First-principles data

When CSbO3 (space group R-3m) (on the lattice of CBiO3) is calculated with HSE06+D3, the computed E$_{g}$^dir is 2.537 eV.
We ran GGA-PBEsol on monoclinic titanium orthosilicate (TiSiO$_{4}$) (space group P2/c, monoclinic) (remark: doubtful) and found that its direction-averaged hole mass m$_{h}$ (harmonic mean) is 1.619 m₀.